First-principles data

| Crystal | Space group | Functional | Wavelength (dip in reflectance) [nm] | Reflectance (dip in reflectance) [%] |
|---|---|---|---|---|
| Sc2ZrGa2 | P4/mbm | r²SCAN | 480 | 39 |